First-principles data

gas-phase dissociation AlCl3(SMe2) → AlCl2(SMe2) + Cl; r2SCAN-D4//ωB97X-D3(BJ) (remark: not checked against measurements); bond dissociation energy (BDE) at 0 K 5.15 eV
bare Cu(111), Al atom (in C3H11AlN; bonded to 2 H and N, and to 3 Cu of the surface) of reacted AlH3(NMe3) (split into C3H11AlN (on Cu) and H (on Cu)), coverage 1.14 per nm²; RPBE ΔSCF on r2SCAN+rVV10 geometries (remark: not checked against measurements; other products may be lower); core-level Al 2p3/2 binding-energy shift (relative to Al bonded to 3 H and N in gaseous AlH3(NMe3), after adding the adsorbate-free surface's work function) -0.82 eV
Ge dangling bond (backed by three O) with added F near the interface of nitrided GeO2 on Ge(001), 5.1 Å into the amorphous GeO2 from interface 1; r2SCAN (remark: one site in one model; the defect moves or rebonds away from this site; the site was built around H, so may be tight; a lower structure may be missing; not checked against measurements); binding energy (positive if bound) relative to interstitial F 5.2 Å into the amorphous GeO2 (Fermi level at the VBM of Ge) 1.26 eV; binding energy (positive if bound) relative to interstitial F 5.2 Å into the amorphous GeO2 (Fermi level at mid-gap of Ge) 1.26 eV
InGaZnO4 in the amorphous phase, O atom (bonded to 1 In and 3 Zn; 3.22 Å from the defect) at interstitial H (charge +1; as a hydroxyl; nearest metals Ga at 2.5 Å, Zn at 2.5 Å, Zn at 2.7 Å, Ga at 2.7 Å and Ga at 2.8 Å); r2SCAN (remark: such values missed their lab check; a learned potential made the glass; includes a lasting rearrangement of the glass); electric quadrupole coupling constant C_Q of the O-17 nucleus -2.70 MHz; EFG tensor asymmetry 0.58
Be–Br bond cleavage on electron attachment to gas-phase BeBr giving Br⁻ and neutral Be; CCSD(T)//ωB97X-D3(BJ) (remark: not checked against measurements); thermochemical onset at 0 K -0.20 eV
HF(aq) + Y(OH)2(OYCl2(H2O))(H2O)(aq) → YFCl2(H2O)(aq) + Y(OH)3(H2O)(aq), undissociated molecules at 1 mol/L in pure water, no explicit solvent; DLPNO-CCSD(T)/CBS//B3LYP-D4 plus ωB97M-V/SMD solvation (remark: checked against only a few measurements; the continuum hydrates HF too weakly); Gibbs free energy of reaction at 25 °C -22.3 kJ/mol
adsorbed Cp layer on the Si-terminated TaSi2(10-12) surface, 2.04 nm² cell; RPBE//rev-vdW-DF2 (remark: not checked against measurements); ΔE_f per adsorbate at 3.9 nm^-2 vs. CH4(g) and H2(g), mean 7.20 eV; ΔE_f per adsorbate at 4.9 nm^-2 vs. CH4(g) and H2(g), mean 7.49 eV
a-Si3N4 with 4.3 NH2/nm² and 4.3 NH/nm², reaction [C5HF6O2]* + RuO4 → [C5HF6O2]O2RuO2* at a full inhibitor layer of hexafluoroacetylacetone (enol) (bound by Hhfac + NH2* → C5HO2F6* + NH3; 1.7 per nm²), 1.16 nm² cell, gas at 10 Pa; transition-state theory on HSE06-D3(BJ)//r2SCAN+rVV10 (remark: not checked against measurements; its edge-sharing tetrahedra may be unusually reactive; one patch of a glass that a learned potential made; the slab has a lower form; with estimated vibrations); Arrhenius E_a of the reaction from the adsorbed state at 250 °C 0.41 eV; common logarithm of the forward reaction rate coefficient (per second, from the adsorbed state) at 250 °C 7.9; lg(r_f / s⁻¹) per site, reverse reaction excluded, T = 250 °C -0.8
surface reaction AlH2(Me-amd)(ads) → AlH2(ads) + Me-amd(ads) on Al/Ni-terminated NiAl(110), Me-amd: N,N'-dimethylacetamidinate; r2SCAN+rVV10//rev-vdW-DF2 (remark: the same calculation in rev-vdW-DF2 missed its lab check); forward barrier E_a,fwd, referenced to the adsorbed reactant 0.76 eV; energy of the activated complex relative to the reactant in the gas phase -1.85 eV
Ga2O3 in the amorphous phase, O atom (bonded to 3 Ga at 1.84 to 1.87 Å), defect-free, quenched sample 4; r2SCAN with semicore states (remark: such values missed their lab check; a learned potential made the glass); electric quadrupole coupling constant C_Q of the O-17 nucleus 5.85 MHz
amorphous In-Ga-Zn oxide (In:Ga:Zn = 5:1:6), In atom (with a share of the trapped electrons; neighbours O at 2.08, 2.12 and 2.17 Å; nearest metal Zn at 2.58 Å; 1.5 Å from the defect) at an O vacancy (charge 0; the missing O was bonded to 1 In and 3 Zn; nearest metals In at 1.5 Å, Zn at 1.8 Å, Zn at 1.9 Å, Zn at 2.6 Å and Zn at 3.0 Å); r2SCAN (remark: not checked against measurements; a learned potential made the glass; with the core hole its sign may differ); In 1s XPS binding energy shift (initial-state approximation) referenced to the mean of all In sites in the defect-free film 0.37 eV; initial-state In 1s core-level binding energy shift relative to the same atom in the defect-free structure 0.28 eV
tetragonal AlTiN2 (I41/amd, no. 141), Au interstitial (Au_i), an ordered alloy; PBEsol on r2SCAN geometries (remark: not checked against measurements); dissolution energy of Au, referenced to bulk Au 11.69 eV
(111) ISF in zb-In0.5Al0.5P (random alloy), without segregation; HSE06 on r2SCAN geometries (remark: the same calculation in r2SCAN missed its lab check); fault energy 15.4 mJ/m²
monoclinic ZrO2 (P21/c), Rh on Zr's site, net spin 1 μB at charge -4 and 0 μB at charge -5, in a metastable form at charge -5; r2SCAN (remark: one charge is never the lowest (negative U); it has rearranged away from the named sites; one vibration describes it poorly; one charge would lose its carrier to a band; from an extrapolated curve; such values missed their lab check); Huang–Rhys factor in charge state -5, starting from the geometry of charge state -4 65
the aqueous cleavage of the Si-Cl bond of SiCl(OH)2-Cl by water, 3 further explicit waters, in pure water, associative path; LC-ωPBE-D3(BJ)/SMD//B3LYP-D4 (remark: this method missed its lab check; the change with temperature is unreliable); log10 k (Eyring, per bond, k in s⁻¹, 80 °C, pure water) 5.6; log10 k (Eyring, per bond, k in s⁻¹, 160 °C, pure water) 5.5
Ge(001)-(2×1):H surface, apart from the reacting sites, reaction SiCl4(g) → SiCl3* + Cl* (dissociative adsorption) at the two atoms of one dimer (bare Ge and bare Ge), 2.56 nm² cell; r2SCAN+rVV10; Si-Ge bond length of the newly formed bond in the product 2.37 Å; Cl-Ge bond length of the newly formed bond in the product 2.19 Å
gaseous MgMe(OH), name: hydroxo(methyl)magnesium; ωB97M-V//ωB97X-D3(BJ) (remark: not checked against measurements); IE_v 9.83 eV; AIE 9.04 eV; adiabatic electron affinity (AEA) 0.05 eV; E(neutral) − E(anion) at the anion's equilibrium geometry 0.49 eV
carbon impurity at the (10-11)[1-210] symmetric tilt boundary in hexagonal close-packed ruthenium, one solute atom per 0.66 nm²; r2SCAN (remark: this method missed its lab check); lowest segregation energy, referenced to an interstitial site in bulk Ru (negative values favour segregation) -0.45 eV
elementary step SiClCH3* → CH3* + SiCl* on Si-terminated PtSi(011) (b < a < c setting); r2SCAN+rVV10//rev-vdW-DF2 (remark: the same calculation in rev-vdW-DF2 missed its lab check); forward barrier E_a,fwd, referenced to the adsorbed reactant 1.00 eV
Si dangling bond (Si_2O≡Si•) near the interface of the HfO2/SiO2 stack with Si(001) (model 2), 0.6 Å into the Si from interface 4, the lower (001) face of Si against SiO2; HSE06 (remark: one site in one model); total spin moment in charge state -1 0.00 Bohr magnetons; nearest-neighbour distance of the Si atom (Si–O), q = -1 1.712 Å; intrinsic atomic orbital charge, Si atom, q = -1 0.22 e
wurtzite GaN (P63mc), O on N's site; DD-RSH-CAM + a hydrogenic model with r2SCAN's band mass (remark: this method missed its lab check); charge-state transition level (+1/0) referenced to the VBM 3.61 eV; charge-state transition level (+1/0) under the CBM 0.03 eV [experimental value: GaN (P63mc): defect level below the conduction band = 32.6 meV, or 0.0326 eV (for O, donor, tentative impurity identification, optical measurements), defect level below the conduction band = 39 meV (for O, donor, N site, low-concentration limit)]
silylation channel of the gas-phase SnCl4 + SiH4 reaction leading to Sn(SiH3)Cl3 + HCl; r2SCAN-D4//ωB97X-D3(BJ) (remark: not checked against measurements); enthalpy change from reactants to products at 298 K 31.1 kJ/mol
Sn-doped m-Hf0.5Zr0.5O2 (P21/c), 6.25 cat% Sn, stress-free, one quasi-random Hf15Zr15Sn2O64 cell; r2SCAN+rVV10; effective coordination number around Sn 6.5; average bond length l_av of Sn 2.113 Å; effective coordination number around Hf 6.7; average bond length l_av of Hf 2.128 Å; effective coordination number around Zr 6.7; average bond length l_av of Zr 2.140 Å
SiCl4 adsorbed on a free monolayer of WS2, coverage 0.72 per nm², intact; r2SCAN+rVV10; surface distortion energy 0.00 eV; E(adsorbate in adsorbed geometry) − E(relaxed free adsorbate) 0.00 eV; interaction energy (E_int) of the distorted fragments, adsorbate and surface -0.38 eV; nonlocal vdW term of the adsorption energy -0.30 eV; ZPE change on adsorption 0.01 eV; highest harmonic wavenumber of the adsorbate 614 cm^-1